Simulation summary

| compound | symmetry | functional | calculated band gap [eV] |
|---|---|---|---|
| W35C37 | Cm | DFT-LDA | 0.00 |